First-principles data

Q: What does WC give for ordered MnCo2Si0.5Ge0.5 in P4/mmm (remark: doubtful: it includes the strain energy of another functional's geometry)?
A: The enthalpy of mixing ΔH_mix from the Fm-3m end members MnCo2Si and MnCo2Ge is 1.053 meV atom⁻¹.